Computed values

Q: What does transition-state theory with Eckart tunneling on ωB97M-V//ωB97X-D3(BJ) give for the gas-phase silylation Sc(Me-amd)3 + SiH4 → Sc(Me-amd)2(SiH3) + HMe-amd (HMe-amd: N,N'-dimethylacetamidine, Me-amd: N,N'-dimethylacetamidinate) (remark: not checked against measurements)?
A: The log10 of the high-pressure-limit rate constant (cm³ molecule⁻¹ s⁻¹) at 100 °C is -29.8, the log10 of the high-pressure-limit rate constant (cm³ molecule⁻¹ s⁻¹) at 200 °C is -25.2, the log10 of the high-pressure-limit rate constant (cm³ molecule⁻¹ s⁻¹) at 300 °C is -23.0 and the log10 of the high-pressure-limit rate constant (cm³ molecule⁻¹ s⁻¹) at 400 °C is -21.4.

Q: What does transition-state theory with Eckart tunneling on PW6B95-D3(BJ)//ωB97X-D3(BJ) give for Pt(CH3)2(CO)2 + AlH3 → PtH(CH3)(CO)2 + AlH2(CH3) (gas-phase ligand exchange) (remark: not checked against measurements; a lower saddle may exist; overstated, as the saddle lies below the reactants)?
A: The log10 of the high-pressure-limit rate constant (cm³ molecule⁻¹ s⁻¹) at 100 °C is -10.0, the log10 of the high-pressure-limit rate constant (cm³ molecule⁻¹ s⁻¹) at 200 °C is -10.7, the log10 of the high-pressure-limit rate constant (cm³ molecule⁻¹ s⁻¹) at 300 °C is -11.2 and the log10 of the high-pressure-limit rate constant (cm³ molecule⁻¹ s⁻¹) at 400 °C is -11.5.

Task: estimate the transition-state theory with Eckart tunneling on CCSD(T)//ωB97X-D3(BJ) result for TaH(CH3)3Cl + SiH4 → TaH2(CH3)3 + SiH3Cl (gas-phase ligand exchange) (remark: not checked against measurements; its basis overbinds saddles with such heavy atoms, so the barrier is probably too low).
Answer: log10 of the high-pressure-limit rate constant (cm³ molecule⁻¹ s⁻¹) at 100 °C -26.6, log10 of the high-pressure-limit rate constant (cm³ molecule⁻¹ s⁻¹) at 200 °C -23.9, log10 of the high-pressure-limit rate constant (cm³ molecule⁻¹ s⁻¹) at 300 °C -22.0 and log10 of the high-pressure-limit rate constant (cm³ molecule⁻¹ s⁻¹) at 400 °C -20.7

Q: What does transition-state theory with Eckart tunneling on PBE0-D3(BJ)//ωB97X-D3(BJ) give for the gas-phase silylation MoH2(EtCp)2 + SiH4 → MoH2(EtCp)(SiH3) + EtCpH (EtCpH: 1-ethylcyclopentadiene) (remark: not checked against measurements; part of the path wasn't followed, so the barrier may be higher; needs a change of spin, so may be far slower)?
A: The log10 of the high-pressure-limit rate constant (cm³ molecule⁻¹ s⁻¹) for the singlet pathway at 100 °C is -40.3, the log10 of the high-pressure-limit rate constant (cm³ molecule⁻¹ s⁻¹) for the singlet pathway at 200 °C is -32.8, the log10 of the high-pressure-limit rate constant (cm³ molecule⁻¹ s⁻¹) for the singlet pathway at 300 °C is -28.1 and the log10 of the high-pressure-limit rate constant (cm³ molecule⁻¹ s⁻¹) for the singlet pathway at 400 °C is -25.4.

Task: estimate the transition-state theory with Eckart tunneling on PBE0-D3(BJ)//ωB97X-D3(BJ) result for the gas-phase oxidative addition Pt(acac)2 + CH3OH → PtH(CH3O)(acac)2 (acac: acetylacetonate) (remark: the same calculation in ωB97M-V missed its lab check on rates; may be far slower at low pressure).
Answer: log10 of the high-pressure-limit rate constant (cm³ molecule⁻¹ s⁻¹) at 100 °C -40.3, log10 of the high-pressure-limit rate constant (cm³ molecule⁻¹ s⁻¹) at 200 °C -34.8, log10 of the high-pressure-limit rate constant (cm³ molecule⁻¹ s⁻¹) at 300 °C -31.1 and log10 of the high-pressure-limit rate constant (cm³ molecule⁻¹ s⁻¹) at 400 °C -28.5

Task: estimate the transition-state theory with Eckart tunneling on PW6B95-D3(BJ)//ωB97X-D3(BJ) result for the gas-phase reaction Al(CH3)3 + HOSiH2OSiH2OH → Al(OSiH2OSiH2OH)(CH3)2 + CH4 (path: direct proton transfer from the second OH; second reactant: a molecular model of a pair of neighbouring silanols; surface modeled: silica) (remark: not checked against measurements; overstated, as the saddle lies below the reactants).
Answer: log10 of the high-pressure-limit rate constant (cm³ molecule⁻¹ s⁻¹) at 100 °C -11.6, log10 of the high-pressure-limit rate constant (cm³ molecule⁻¹ s⁻¹) at 200 °C -12.4, log10 of the high-pressure-limit rate constant (cm³ molecule⁻¹ s⁻¹) at 300 °C -12.9 and log10 of the high-pressure-limit rate constant (cm³ molecule⁻¹ s⁻¹) at 400 °C -13.3

Q: What does transition-state theory with Eckart tunneling on ωB97M-V//ωB97X-D3(BJ) give for the gas-phase insertion pathway from BBr3 + SiF2 to BBr2SiBrF2 (remark: this method missed its lab check on rates; may be far slower at low pressure)?
A: The log10 of the high-pressure-limit rate constant (cm³ molecule⁻¹ s⁻¹) at 100 °C is -15.8, the log10 of the high-pressure-limit rate constant (cm³ molecule⁻¹ s⁻¹) at 200 °C is -15.4, the log10 of the high-pressure-limit rate constant (cm³ molecule⁻¹ s⁻¹) at 300 °C is -15.2 and the log10 of the high-pressure-limit rate constant (cm³ molecule⁻¹ s⁻¹) at 400 °C is -15.0.

Q: What does transition-state theory with Eckart tunneling on PBE0-D3(BJ)//ωB97X-D3(BJ) give for the protolytic elimination of HF from Pt(NH2)3F3 + NH3 to form Pt(NH2)4F2 in the gas phase (remark: the same calculation in ωB97M-V missed its lab check on rates; spin-contaminated; part of the path wasn't followed, so the barrier may be higher)?
A: The log10 of the high-pressure-limit rate constant (cm³ molecule⁻¹ s⁻¹) at 100 °C is -23.6, the log10 of the high-pressure-limit rate constant (cm³ molecule⁻¹ s⁻¹) at 200 °C is -21.8, the log10 of the high-pressure-limit rate constant (cm³ molecule⁻¹ s⁻¹) at 300 °C is -20.5 and the log10 of the high-pressure-limit rate constant (cm³ molecule⁻¹ s⁻¹) at 400 °C is -19.7.

Q: What does transition-state theory with Eckart tunneling on PW6B95-D3(BJ)//ωB97X-D3(BJ) give for the gas-phase ligand exchange Ti(N(CH3)2)4 + SiH2Cl2 → TiH(N(CH3)2)3 + SiHCl2N(CH3)2 (remark: not checked against measurements)?
A: The log10 of the high-pressure-limit rate constant (cm³ molecule⁻¹ s⁻¹) at 100 °C is -20.6, the log10 of the high-pressure-limit rate constant (cm³ molecule⁻¹ s⁻¹) at 200 °C is -19.7, the log10 of the high-pressure-limit rate constant (cm³ molecule⁻¹ s⁻¹) at 300 °C is -19.1 and the log10 of the high-pressure-limit rate constant (cm³ molecule⁻¹ s⁻¹) at 400 °C is -18.7.

Q: What does transition-state theory with Eckart tunneling on ωB97M-V//ωB97X-D3(BJ) give for the abstraction reaction Nb(CH3)3Cl2 + H → Nb(CH2)(CH3)2Cl2 + H2 in the gas phase (remark: not checked against measurements)?
A: The log10 of the high-pressure-limit rate constant (cm³ molecule⁻¹ s⁻¹) at 100 °C is -14.0, the log10 of the high-pressure-limit rate constant (cm³ molecule⁻¹ s⁻¹) at 200 °C is -13.3, the log10 of the high-pressure-limit rate constant (cm³ molecule⁻¹ s⁻¹) at 300 °C is -12.7 and the log10 of the high-pressure-limit rate constant (cm³ molecule⁻¹ s⁻¹) at 400 °C is -12.3.

Q: What does transition-state theory with Eckart tunneling on r2SCAN-D4//ωB97X-D3(BJ) give for the gas-phase abstraction RhH(CO)4 + Br → Rh(CO)4 + HBr (remark: not checked against measurements; in ωB97M-V at 300 °C it's limited by collisions, so only an upper bound; overstated, as the saddle lies below the reactants)?
A: The log10 of the high-pressure-limit rate constant (cm³ molecule⁻¹ s⁻¹) at 100 °C is -9.5, the log10 of the high-pressure-limit rate constant (cm³ molecule⁻¹ s⁻¹) at 200 °C is -9.5, the log10 of the high-pressure-limit rate constant (cm³ molecule⁻¹ s⁻¹) at 300 °C is -9.4 and the log10 of the high-pressure-limit rate constant (cm³ molecule⁻¹ s⁻¹) at 400 °C is -9.4.

Q: What does transition-state theory with Eckart tunneling on PBE0-D3(BJ)//ωB97X-D3(BJ) give for the gas-phase abstraction Ni(Me-amd)2 + OH → Ni(CH3NC(CH2)NCH3)(Me-amd) + H2O (Me-amd: N,N'-dimethylacetamidinate) (remark: not checked against measurements; overstated, as the saddle lies below the reactants)?
A: The log10 of the high-pressure-limit rate constant (cm³ molecule⁻¹ s⁻¹) at 100 °C is -9.3, the log10 of the high-pressure-limit rate constant (cm³ molecule⁻¹ s⁻¹) at 200 °C is -9.2, the log10 of the high-pressure-limit rate constant (cm³ molecule⁻¹ s⁻¹) at 300 °C is -9.2 and the log10 of the high-pressure-limit rate constant (cm³ molecule⁻¹ s⁻¹) at 400 °C is -9.4.

Q: What does transition-state theory with Eckart tunneling on ωB97M-V//ωB97X-D3(BJ) give for the gas-phase protolysis WO(OH)Cl3 + H2O → WO(OH)2Cl2 + HCl (remark: this method missed its lab check on rates)?
A: The log10 of the high-pressure-limit rate constant (cm³ molecule⁻¹ s⁻¹) at 100 °C is -14.1, the log10 of the high-pressure-limit rate constant (cm³ molecule⁻¹ s⁻¹) at 200 °C is -14.1, the log10 of the high-pressure-limit rate constant (cm³ molecule⁻¹ s⁻¹) at 300 °C is -14.0 and the log10 of the high-pressure-limit rate constant (cm³ molecule⁻¹ s⁻¹) at 400 °C is -13.9.

Task: estimate the transition-state theory with Eckart tunneling on ωB97M-V//ωB97X-D3(BJ) result for the protolytic elimination of HF from WF4I2 + HI to form WF3I3 in the gas phase (remark: this method missed its lab check on rates).
Answer: log10 of the high-pressure-limit rate constant (cm³ molecule⁻¹ s⁻¹) at 100 °C -29.5, log10 of the high-pressure-limit rate constant (cm³ molecule⁻¹ s⁻¹) at 200 °C -26.1, log10 of the high-pressure-limit rate constant (cm³ molecule⁻¹ s⁻¹) at 300 °C -23.8 and log10 of the high-pressure-limit rate constant (cm³ molecule⁻¹ s⁻¹) at 400 °C -22.1

Q: What does transition-state theory with Eckart tunneling on r2SCAN-D4//ωB97X-D3(BJ) give for the bimolecular oxidative-addition reaction between Mo(CO)5(g) and H2S(g) producing MoH(SH)(CO)5(g) (remark: the same calculation in ωB97M-V missed its lab check on rates; overstated, as the saddle lies below the reactants; may be far slower at low pressure)?
A: The log10 of the high-pressure-limit rate constant (cm³ molecule⁻¹ s⁻¹) at 100 °C is -13.3, the log10 of the high-pressure-limit rate constant (cm³ molecule⁻¹ s⁻¹) at 200 °C is -13.2, the log10 of the high-pressure-limit rate constant (cm³ molecule⁻¹ s⁻¹) at 300 °C is -13.0 and the log10 of the high-pressure-limit rate constant (cm³ molecule⁻¹ s⁻¹) at 400 °C is -12.9.

Q: What does transition-state theory with Eckart tunneling on PBE0-D3(BJ)//ωB97X-D3(BJ) give for In(CH3)3 + SiCl(CH3)3 → In(CH3)2Cl + Si(CH3)4 (gas-phase ligand exchange) (remark: not checked against measurements)?
A: The log10 of the high-pressure-limit rate constant (cm³ molecule⁻¹ s⁻¹) at 100 °C is -33.6, the log10 of the high-pressure-limit rate constant (cm³ molecule⁻¹ s⁻¹) at 200 °C is -29.8, the log10 of the high-pressure-limit rate constant (cm³ molecule⁻¹ s⁻¹) at 300 °C is -27.4 and the log10 of the high-pressure-limit rate constant (cm³ molecule⁻¹ s⁻¹) at 400 °C is -25.6.

Q: What does transition-state theory with Eckart tunneling on r2SCAN-D4//ωB97X-D3(BJ) give for the gas-phase protolysis TaI5 + CH3CH2OH → Ta(CH3CH2O)I4 + HI (remark: the same calculation in ωB97M-V missed its lab check on rates)?
A: The log10 of the high-pressure-limit rate constant (cm³ molecule⁻¹ s⁻¹) at 100 °C is -12.9, the log10 of the high-pressure-limit rate constant (cm³ molecule⁻¹ s⁻¹) at 200 °C is -13.3, the log10 of the high-pressure-limit rate constant (cm³ molecule⁻¹ s⁻¹) at 300 °C is -13.5 and the log10 of the high-pressure-limit rate constant (cm³ molecule⁻¹ s⁻¹) at 400 °C is -13.7.

Q: What does transition-state theory with Eckart tunneling on r2SCAN-D4//ωB97X-D3(BJ) give for the gas-phase oxidative addition CuCp + HCl → CuHCpCl (remark: the same calculation in ωB97M-V missed its lab check on rates; needs a change of spin, so may be far slower; may be far slower at low pressure; a path in another spin may be far faster)?
A: The log10 of the triplet-channel high-pressure limiting rate coefficient in cm³ molecule⁻¹ s⁻¹ at 100 °C is -22.2, the log10 of the triplet-channel high-pressure limiting rate coefficient in cm³ molecule⁻¹ s⁻¹ at 200 °C is -19.9, the log10 of the triplet-channel high-pressure limiting rate coefficient in cm³ molecule⁻¹ s⁻¹ at 300 °C is -18.4 and the log10 of the triplet-channel high-pressure limiting rate coefficient in cm³ molecule⁻¹ s⁻¹ at 400 °C is -17.3.

Q: What does transition-state theory with Eckart tunneling on PW6B95-D3(BJ)//ωB97X-D3(BJ) give for the protolytic elimination of H2 from GeH4 + HN(CH3)2 to form GeH3N(CH3)2 in the gas phase (remark: the same calculation in ωB97M-V missed its lab check on rates)?
A: The log10 of the high-pressure-limit rate constant (cm³ molecule⁻¹ s⁻¹) at 100 °C is -38.4, the log10 of the high-pressure-limit rate constant (cm³ molecule⁻¹ s⁻¹) at 200 °C is -33.2, the log10 of the high-pressure-limit rate constant (cm³ molecule⁻¹ s⁻¹) at 300 °C is -29.7 and the log10 of the high-pressure-limit rate constant (cm³ molecule⁻¹ s⁻¹) at 400 °C is -27.2.

Task: estimate the transition-state theory with Eckart tunneling on r2SCAN-D4//ωB97X-D3(BJ) result for PtF6 + Ga(CH3)3 → Pt(CH3)F5 + Ga(CH3)2F (gas-phase ligand exchange) (remark: not checked against measurements; in ωB97M-V at 300 °C it's limited by collisions, so only an upper bound; a far lower saddle may exist; overstated, as the saddle lies below the reactants; strong spin-orbit coupling is left out).
Answer: log10 of the high-pressure-limit rate constant (cm³ molecule⁻¹ s⁻¹) at 100 °C -9.6, log10 of the high-pressure-limit rate constant (cm³ molecule⁻¹ s⁻¹) at 200 °C -9.6, log10 of the high-pressure-limit rate constant (cm³ molecule⁻¹ s⁻¹) at 300 °C -9.5 and log10 of the high-pressure-limit rate constant (cm³ molecule⁻¹ s⁻¹) at 400 °C -9.5

Task: estimate the transition-state theory with Eckart tunneling on PW6B95-D3(BJ)//ωB97X-D3(BJ) result for the gas-phase protolysis ScCp2Cl + HCOOH → Sc(HCOO)Cp2 + HCl (remark: the same calculation in ωB97M-V missed its lab check on rates; overstated, as the saddle lies below the reactants).
Answer: log10 of the high-pressure-limit rate constant (cm³ molecule⁻¹ s⁻¹) at 100 °C -12.2, log10 of the high-pressure-limit rate constant (cm³ molecule⁻¹ s⁻¹) at 200 °C -12.9, log10 of the high-pressure-limit rate constant (cm³ molecule⁻¹ s⁻¹) at 300 °C -13.3 and log10 of the high-pressure-limit rate constant (cm³ molecule⁻¹ s⁻¹) at 400 °C -13.5

Q: What does transition-state theory with Eckart tunneling on PBE0-D3(BJ)//ωB97X-D3(BJ) give for the gas-phase protolysis MoH2(EtCp)2 + CH3OH → MoH2(CH3O)(EtCp) + EtCpH (EtCpH: 1-ethylcyclopentadiene) (remark: the same calculation in ωB97M-V missed its lab check on rates; part of the path wasn't followed, so the barrier may be higher)?
A: The log10 of the high-pressure-limit rate constant (cm³ molecule⁻¹ s⁻¹) at 100 °C is -36.5, the log10 of the high-pressure-limit rate constant (cm³ molecule⁻¹ s⁻¹) at 200 °C is -32.0, the log10 of the high-pressure-limit rate constant (cm³ molecule⁻¹ s⁻¹) at 300 °C is -29.1 and the log10 of the high-pressure-limit rate constant (cm³ molecule⁻¹ s⁻¹) at 400 °C is -26.9.

Q: What does transition-state theory with Eckart tunneling on PBE0-D3(BJ)//ωB97X-D3(BJ) give for the gas-phase abstraction IrH(PF3)4 + NH2 → Ir(PF3)4 + NH3 (remark: not checked against measurements; overstated, as the saddle lies below the reactants; strong spin-orbit coupling is left out)?
A: The log10 of the high-pressure-limit rate constant (cm³ molecule⁻¹ s⁻¹) at 100 °C is -11.8, the log10 of the high-pressure-limit rate constant (cm³ molecule⁻¹ s⁻¹) at 200 °C is -12.2, the log10 of the high-pressure-limit rate constant (cm³ molecule⁻¹ s⁻¹) at 300 °C is -12.3 and the log10 of the high-pressure-limit rate constant (cm³ molecule⁻¹ s⁻¹) at 400 °C is -12.4.

Task: estimate the transition-state theory with Eckart tunneling on ωB97M-V//ωB97X-D3(BJ) result for the gas-phase protolysis MoOCl4 + CH3C(O)OH → MoO(CH3C(O)O)Cl3 + HCl (remark: this method missed its lab check on rates; overstated, as the saddle lies below the reactants).
Answer: log10 of the high-pressure-limit rate constant (cm³ molecule⁻¹ s⁻¹) at 100 °C -12.8, log10 of the high-pressure-limit rate constant (cm³ molecule⁻¹ s⁻¹) at 200 °C -13.2, log10 of the high-pressure-limit rate constant (cm³ molecule⁻¹ s⁻¹) at 300 °C -13.4 and log10 of the high-pressure-limit rate constant (cm³ molecule⁻¹ s⁻¹) at 400 °C -13.5

Task: estimate the transition-state theory with Eckart tunneling on r2SCAN-D4//ωB97X-D3(BJ) result for the gas-phase oxidative addition Mo(CH2CHCHCH2)2 + SiH2Cl2 → Mo(CH2CHCHCH2)2(SiH2Cl)Cl (remark: the same calculation in ωB97M-V missed its lab check on rates; in ωB97M-V at 300 °C it's limited by collisions, so only an upper bound; needs a change of spin, so may be far slower; another path, which needs no crossing of spins, may set the rate; overstated, as the saddle lies below the reactants; may be far slower at low pressure).
Answer: log10 of the high-pressure-limit rate constant (cm³ molecule⁻¹ s⁻¹) for the singlet pathway at 100 °C -9.6, log10 of the high-pressure-limit rate constant (cm³ molecule⁻¹ s⁻¹) for the singlet pathway at 200 °C -9.5, log10 of the high-pressure-limit rate constant (cm³ molecule⁻¹ s⁻¹) for the singlet pathway at 300 °C -9.5 and log10 of the high-pressure-limit rate constant (cm³ molecule⁻¹ s⁻¹) for the singlet pathway at 400 °C -9.5

Task: estimate the transition-state theory with Eckart tunneling on ωB97M-V//ωB97X-D3(BJ) result for the gas-phase protolysis Ir(acac)(cod) + HCOOH → Ir(HCOO)(cod) + Hacac (Hacac: acetylacetone (enol), acac: acetylacetonate, cod: 1,5-cyclooctadiene) (remark: this method missed its lab check on rates).
Answer: log10 of the high-pressure-limit rate constant (cm³ molecule⁻¹ s⁻¹) at 100 °C -15.7, log10 of the high-pressure-limit rate constant (cm³ molecule⁻¹ s⁻¹) at 200 °C -15.0, log10 of the high-pressure-limit rate constant (cm³ molecule⁻¹ s⁻¹) at 300 °C -14.9 and log10 of the high-pressure-limit rate constant (cm³ molecule⁻¹ s⁻¹) at 400 °C -14.9

Q: What does transition-state theory with Eckart tunneling on ωB97M-V//ωB97X-D3(BJ) give for the gas-phase abstraction Mo(N(CH3)2)4 + CH3 → Mo(CH3NCH2)(N(CH3)2)3 + CH4 (remark: not checked against measurements; overstated, as the saddle lies below the reactants)?
A: The log10 of the high-pressure-limit rate constant (cm³ molecule⁻¹ s⁻¹) at 100 °C is -15.7, the log10 of the high-pressure-limit rate constant (cm³ molecule⁻¹ s⁻¹) at 200 °C is -15.4, the log10 of the high-pressure-limit rate constant (cm³ molecule⁻¹ s⁻¹) at 300 °C is -15.2 and the log10 of the high-pressure-limit rate constant (cm³ molecule⁻¹ s⁻¹) at 400 °C is -15.0.

Q: What does transition-state theory with Eckart tunneling on PW6B95-D3(BJ)//ωB97X-D3(BJ) give for the gas-phase protolysis RuF5 + CH3CH2OH → Ru(CH3CH2O)F4 + HF (remark: the same calculation in ωB97M-V missed its lab check on rates; in ωB97M-V at 300 °C it's limited by collisions, so only an upper bound; overstated, as the saddle lies below the reactants)?
A: The log10 of the high-pressure-limit rate constant (cm³ molecule⁻¹ s⁻¹) at 100 °C is -9.4, the log10 of the high-pressure-limit rate constant (cm³ molecule⁻¹ s⁻¹) at 200 °C is -9.4, the log10 of the high-pressure-limit rate constant (cm³ molecule⁻¹ s⁻¹) at 300 °C is -9.4 and the log10 of the high-pressure-limit rate constant (cm³ molecule⁻¹ s⁻¹) at 400 °C is -9.3.

Task: estimate the transition-state theory with Eckart tunneling on PW6B95-D3(BJ)//ωB97X-D3(BJ) result for the gas-phase protolysis SiH2Cl2 + HBr → SiHBrCl2 + H2 (remark: the same calculation in ωB97M-V missed its lab check on rates).
Answer: log10 of the high-pressure-limit rate constant (cm³ molecule⁻¹ s⁻¹) at 100 °C -33.0, log10 of the high-pressure-limit rate constant (cm³ molecule⁻¹ s⁻¹) at 200 °C -28.7, log10 of the high-pressure-limit rate constant (cm³ molecule⁻¹ s⁻¹) at 300 °C -25.9 and log10 of the high-pressure-limit rate constant (cm³ molecule⁻¹ s⁻¹) at 400 °C -23.8

Q: What does transition-state theory with Eckart tunneling on r2SCAN-D4//ωB97X-D3(BJ) give for the gas-phase protolysis WCl5 + H2O2 → W(OOH)Cl4 + HCl (remark: the same calculation in ωB97M-V missed its lab check on rates; strong spin-orbit coupling is left out)?
A: The log10 of the high-pressure-limit rate constant (cm³ molecule⁻¹ s⁻¹) at 100 °C is -13.1, the log10 of the high-pressure-limit rate constant (cm³ molecule⁻¹ s⁻¹) at 200 °C is -13.3, the log10 of the high-pressure-limit rate constant (cm³ molecule⁻¹ s⁻¹) at 300 °C is -13.3 and the log10 of the high-pressure-limit rate constant (cm³ molecule⁻¹ s⁻¹) at 400 °C is -13.4.

Q: What does transition-state theory with Eckart tunneling on PW6B95-D3(BJ)//ωB97X-D3(BJ) give for the gas-phase protolysis AlH(CH3)2 + CH3CH2OH → Al(CH3CH2O)(CH3)2 + H2 (remark: the same calculation in ωB97M-V missed its lab check on rates; overstated, as the saddle lies below the reactants)?
A: The log10 of the high-pressure-limit rate constant (cm³ molecule⁻¹ s⁻¹) at 100 °C is -10.4, the log10 of the high-pressure-limit rate constant (cm³ molecule⁻¹ s⁻¹) at 200 °C is -11.3, the log10 of the high-pressure-limit rate constant (cm³ molecule⁻¹ s⁻¹) at 300 °C is -11.8 and the log10 of the high-pressure-limit rate constant (cm³ molecule⁻¹ s⁻¹) at 400 °C is -12.2.

Q: What does transition-state theory with Eckart tunneling on ωB97M-V//ωB97X-D3(BJ) give for the Nb(CH3)3Cl + CH3Cl abstraction channel of the gas-phase Nb(CH3)3Cl2 + CH3 reaction (remark: not checked against measurements)?
A: The log10 of the high-pressure-limit rate constant (cm³ molecule⁻¹ s⁻¹) at 100 °C is -22.1, the log10 of the high-pressure-limit rate constant (cm³ molecule⁻¹ s⁻¹) at 200 °C is -20.0, the log10 of the high-pressure-limit rate constant (cm³ molecule⁻¹ s⁻¹) at 300 °C is -18.7 and the log10 of the high-pressure-limit rate constant (cm³ molecule⁻¹ s⁻¹) at 400 °C is -17.7.